DFT results

We ran rev-vdW-DF2//r2SCAN+rVV10 on the reaction O-H* + GeF4 → O-GeF3* + HF (first ligand exchange) on α-cristobalite SiO2(101) surface with 4.9 single silanol groups/nm² (periodic cell with a 1.63 nm² cross section) (remark: not checked against measurements) and found that its adsorption energy E_ads of the reactant (negative = exothermic) is -0.47 eV and its overall reaction energy ΔE (isolated reactants → isolated products) is -0.09 eV.